Simulation summary

1. Cu6MnTiSb6F42 (space group R-3): r²SCAN bulk modulus K 11 GPa
2. Na3Ti3Mo4Si4N16 (space group P3m1): r²SCAN mean atomic volume 10.6 Å³ per atom